Computed values

Zn$_{5}$Se$_{4}$Te [Imm2, No. 44]
functional: PET-OMAD-S (machine-learned potential)
E$_{form}$: -0.6 eV/atom